Calculated properties

Q: What does rev-vdW-DF2 give for the reaction Al(dmap)Cl2* → Al(dmap)Cl* + Cl* on Al/Cu-terminated θ-CuAl2(101) (dmap: 1-dimethylamino-2-propoxide)?
A: The length of the breaking Al-Cl bond in the transition state is 4.69 Å, the imaginary frequency of the transition state (magnitude, rigid slab) is 36 1/cm, the net atomic Bader charges summed over the adsorbate in the transition state is -0.49 e and the change in forward activation energy on including zero-point energy is -0.02 eV.